When LaMg<sub>3</sub>Pt<sub>2</sub> (#71) is calculated with r2SCAN, the hyperbolic bandwidth is 0.00 eV and the mean imaginary part of the interband dielectric function from 800 to 2500 nm is 50.
When ZrTi3As2 (I4mm) is calculated with r2SCAN, the hyperbolic bandwidth is 0.00 eV and the mean imaginary part of the interband dielectric function from 800 to 2500 nm is 34.
We ran r2SCAN on AgIn2 (Cmmm) and found that its hyperbolic bandwidth is 0.00 eV and its mean imaginary part of the interband dielectric function from 800 to 2500 nm is 47.
We ran r2SCAN+rVV10 on Au2InTe4 (I41/amd) and found that its hyperbolic bandwidth is 0.36 eV and its mean imaginary part of the interband dielectric function from 800 to 2500 nm is 5.3.
We ran r2SCAN on Mg<sub>4</sub>Ag<sub>5</sub>In (#123) and found that its hyperbolic bandwidth is 0.00 eV and its mean imaginary part of the interband dielectric function from 800 to 2500 nm is 24.
When Ti<sub>4</sub>SiN<sub>2</sub>S (#187) is calculated with r2SCAN, the hyperbolic bandwidth is 0.00 eV and the mean imaginary part of the interband dielectric function from 800 to 2500 nm is 37.
When Ru (Fmm2) is calculated with r2SCAN, the hyperbolic bandwidth is 0.00 eV and the mean imaginary part of the interband dielectric function from 800 to 2500 nm is 62.
We ran r2SCAN on Mg<sub>5</sub>Zr (#2) and found that its hyperbolic bandwidth is 0.00 eV and its mean imaginary part of the interband dielectric function from 800 to 2500 nm is 49.
We ran r2SCAN on AuSn<sub>3</sub>As<sub>2</sub> (#71) and found that its hyperbolic bandwidth is 0.00 eV and its mean imaginary part of the interband dielectric function from 800 to 2500 nm is 73.
We ran r2SCAN on Sr<sub>2</sub>Pd<sub>2</sub>Ga (#15) and found that its hyperbolic bandwidth is 0.00 eV and its mean imaginary part of the interband dielectric function from 800 to 2500 nm is 39.
When SrCuAg (#119) is calculated with r2SCAN, the hyperbolic bandwidth is 0.00 eV and the mean imaginary part of the interband dielectric function from 800 to 2500 nm is 24.
We ran r2SCAN+rVV10 on La<sub>6</sub>SiAs<sub>2</sub>Se<sub>3</sub> (#12) and found that its hyperbolic bandwidth is 0.00 eV and its mean imaginary part of the interband dielectric function from 800 to 2500 nm is 2.3.
When SrMg3Zn3 (P63/m) is calculated with r2SCAN, the hyperbolic bandwidth is 0.00 eV and the mean imaginary part of the interband dielectric function from 800 to 2500 nm is 62.
When Ba<sub>3</sub>Pd<sub>2</sub>In<sub>9</sub> (#71) is calculated with r2SCAN, the hyperbolic bandwidth is 0.00 eV and the mean imaginary part of the interband dielectric function from 800 to 2500 nm is 42.
When ZrAu4Al3 (R-3m) is calculated with r2SCAN, the hyperbolic bandwidth is 0.00 eV and the mean imaginary part of the interband dielectric function from 800 to 2500 nm is 46.
When Sr2Ni4SnGe3 (P-4m2) is calculated with r2SCAN, the hyperbolic bandwidth is 0.00 eV and the mean imaginary part of the interband dielectric function from 800 to 2500 nm is 38.